Calculated properties

tetragonal CGeSi (I$\bar{4}$m2) by OFR2 -> DOS near E$_F$ (about ±0.2 eV) 0.130 states/eV per atom
orthorhombic Cl$_3$CoLi (Cmc2$_1$), NSP calculation by TASK -> calculated band gap 0.00 eV
rhombohedral Cr$_2$KO$_8$RbSr (R3m), +4.5% equibiaxial strain in (0001) by HLE16 (remark: doubtful) -> electron effective mass m* 5.65 m₀
orthorhombic OS$_2$Sc$_6$Se$_6$ (Imm2), -3.6% biaxial strain parallel to (001), zero out-of-plane strain by DFT-HSE06 -> calculated E$_g$^dir 3.243 eV, E$_{strain}$ 10.45 meV/atom, average in-plane stress (σ$_{xx}$ + σ$_{yy}$)/2 (tensile > 0) -1.531 GPa
tetragonal AlCo$_2$GeMn$_2$Ti$_2$ (P$\bar{4}$m2) by DFT-r2SCAN (remark: doubtful) -> c$_{44}$ 93.88 GPa, max. atomic spin moment m$_s$ 3.325 μB
orthorhombic AlIn$_4$P$_3$Sb$_2$ (Imm2) by DFT-HSE06 -> atomic volume 28.0 Å3/atom
hexagonal Co$_6$MoNb (P$\bar{6}$m2) by MACE-MPA-0 (machine-learned potential) -> Voigt–Reuss–Hill shear modulus 107.2 GPa, Young's modulus E in the Hill approximation 279.0 GPa, c$_{11}$ 392.8 GPa, c$_{12}$ 161.3 GPa, c$_{13}$ 143.4 GPa, c$_{33}$ 416.2 GPa
CAl4Br6O (R3m) by rVV10 -> electron effective mass m* 0.90 m₀